r²SCAN predicts that Zr5CuPb3 in #193 has a permittivity at 633 nm (ε1) of 8.8 and a permittivity at 633 nm (ε2) of 17.

r²SCAN gives Cu2SBr2 in #12 a permittivity at 633 nm (ε1) of 2.6 and a permittivity at 633 nm (ε2) of 1.5.

r²SCAN gives Pd4Pt4Zn in I4/mmm a permittivity at 633 nm (ε1) of -16 and a permittivity at 633 nm (ε2) of 21.

r²SCAN gives BaPd2Ge2 in I4/mmm a permittivity at 633 nm (ε1) of -8.7 and a permittivity at 633 nm (ε2) of 16.

r²SCAN predicts that YZr4S8 in R-3m has a permittivity at 633 nm (ε1) of 5.7 and a permittivity at 633 nm (ε2) of 0.58.

r²SCAN predicts that Mg2In5 in P4/mbm has a permittivity at 633 nm (ε1) of -32 and a permittivity at 633 nm (ε2) of 16.

r²SCAN+rVV10 predicts that Sr2Y4Sb3N2 in #139 has a permittivity at 633 nm (ε1) of 8.0 and a permittivity at 633 nm (ε2) of 6.3.

r²SCAN predicts that Sc6PtP2Se3 in #12 has a permittivity at 633 nm (ε1) of 4.0 and a permittivity at 633 nm (ε2) of 6.5.